1. Se2S (C2), +2.4% biaxial strain in the (010) plane, other dimensions held: MACE-MPA-0+D3(BJ) (machine-learned potential) ΔE vs. the undeformed cell 4.753 meV/atom, average in-plane stress (σxx + σyy)/2 (tensile > 0) 1.077 GPa
2. CaMgAgY (F-43m), +1.2% uniaxial strain along [110]: PET-OMat-S (machine-learned potential) ΔE vs. the undeformed cell 0.560 meV/atom, uniaxial stress (+ tensile, − compressive) 0.580 GPa
3. MgB2C2 (Pnnm, #58), +5.4% shear, axes [010] and [001]: r2SCAN meta-GGA ΔE vs. the undeformed cell 5.587 meV/atom, tangential stress 3.592 GPa
4. rock-salt TaC (Fm-3m), +3% uniaxial strain along [111]: GGA-PBEsol (remark: doubtful) ΔE vs. the undeformed cell 13.06 meV/atom
5. intermetallic NiCu4 (I4/m, #87), -2.4% equibiaxial strain in (001): PET-OMAD-S (machine-learned potential) ΔE vs. the undeformed cell 7.202 meV/atom, average in-plane stress (σxx + σyy)/2 (tensile > 0) -4.818 GPa
6. beryllium cadmium selenide (BeCdSe2) (P-4m2, #115), +1% equibiaxial strain in (001): GGA-PBEsol ΔE vs. the undeformed cell 0.999 meV/atom, average in-plane stress (σxx + σyy)/2 (tensile > 0) 0.739 GPa
7. HfSnPtSe6 (R3), +2.4% biaxial strain in the (0001) plane: r²SCAN+D3(BJ) ΔE vs. the undeformed cell 10.34 meV/atom, average in-plane stress (σxx + σyy)/2 (tensile > 0) 2.724 GPa
8. ordered Ge0.375Si0.625 (P-4m2, #115), +1.2% equibiaxial strain in (110): rev-vdW-DF2 ΔE vs. the undeformed cell 2.785 meV/atom, average in-plane stress (σxx + σyy)/2 (tensile > 0) 1.708 GPa
9. cadmium zinc tungsten oxide (CdZn3W4O16) (P2, #3), -1% equibiaxial strain in (100): PET-MAD-S 1.6 (machine-learned potential) ΔE vs. the undeformed cell 1.469 meV/atom, average in-plane stress (σxx + σyy)/2 (tensile > 0) -2.167 GPa
10. GeGa2O4 (Ama2, #40), -1% equibiaxial strain in (010): MACE-MPA-0 (machine-learned potential) ΔE vs. the undeformed cell 1.123 meV/atom, average in-plane stress (σxx + σyy)/2 (tensile > 0) -1.170 GPa
11. Cs2PtCl2Br2 (Pmm2, #25), -3% equibiaxial strain in (001): r2SCAN meta-GGA ΔE vs. the undeformed cell 5.616 meV/atom, average in-plane stress (σxx + σyy)/2 (tensile > 0) -0.787 GPa
12. aluminum nitride, [0001] axis strained uniaxially by +2%: PET-OMAD-S (machine-learned potential) ΔE vs. the undeformed cell 4.202 meV/atom, uniaxial stress (+ tensile, − compressive) 6.479 GPa
13. ordered AlAs0.4P0.6 (R3m, #160), (0001) biaxial strain, ε∥ = +1.5%, ε⊥ = 0: r2SCAN meta-GGA ΔE vs. the undeformed cell 6.150 meV/atom, average in-plane stress (σxx + σyy)/2 (tensile > 0) 2.965 GPa
14. potassium gallium tin sulfide (KGaSnS4) (I-4, #82), -1.5% equibiaxial strain in (001): DFT-LDA ΔE vs. the undeformed cell 1.636 meV/atom, average in-plane stress (σxx + σyy)/2 (tensile > 0) -0.661 GPa
15. Mg2Al2S2Se3 (P-3m1, #164), [1-100] axis strained uniaxially by -1.5%: rVV10 ΔE vs. the undeformed cell 1.385 meV/atom, uniaxial stress (+ tensile, − compressive) -1.278 GPa
16. Na2ZnSiS2Se2 (Fmm2, #42), +2.4% equibiaxial strain in (010): GGA-PBEsol ΔE vs. the undeformed cell 7.596 meV/atom, average in-plane stress (σxx + σyy)/2 (tensile > 0) 2.043 GPa
17. copper niobium oxide (CuNbO3) (C2/m, #12), +1.5% equibiaxial strain in (100): r2SCAN meta-GGA ΔE vs. the undeformed cell 1.742 meV/atom, average in-plane stress (σxx + σyy)/2 (tensile > 0) 1.352 GPa
18. magnesium zinc arsenide (Mg2ZnAs2) (P3m1, #156), -2.25% equibiaxial strain in (0001): r2SCAN meta-GGA ΔE vs. the undeformed cell 10.40 meV/atom, average in-plane stress (σxx + σyy)/2 (tensile > 0) -3.822 GPa
19. Li2RaGeSe4 (I-42m, #121), -1.6% equibiaxial strain in (001): GGA-PBEsol ΔE vs. the undeformed cell 2.751 meV/atom, average in-plane stress (σxx + σyy)/2 (tensile > 0) -1.068 GPa
20. chalcostibite copper antimony disulfide, [100] axis strained uniaxially by +2.4%: r2SCAN meta-GGA ΔE vs. the undeformed cell 3.676 meV/atom, uniaxial stress (+ tensile, − compressive) 2.313 GPa
21. silver copper gallium oxide (AgCuGa2O4) (P-6m2, #187), -3.6% equibiaxial strain in (0001): PET-OMat-S (machine-learned potential) ΔE vs. the undeformed cell 27.99 meV/atom, average in-plane stress (σxx + σyy)/2 (tensile > 0) -11.23 GPa
22. ordered Sc0.25Al0.75N (Pm, #6), +3% equibiaxial strain in (100): GGA-PBEsol ΔE vs. the undeformed cell 17.86 meV/atom, average in-plane stress (σxx + σyy)/2 (tensile > 0) 7.944 GPa
23. CsRb2BiF6 (R3), -1% biaxial strain in the (0001) plane: GGA-PBEsol ΔE vs. the undeformed cell 0.630 meV/atom, average in-plane stress (σxx + σyy)/2 (tensile > 0) -0.428 GPa
24. sodium yttrium ruthenium hydride (NaYRuH6) (F-43m, #216), -2.4% equibiaxial strain in (111): vdW-DF3-opt2 ΔE vs. the undeformed cell 5.532 meV/atom, average in-plane stress (σxx + σyy)/2 (tensile > 0) -3.973 GPa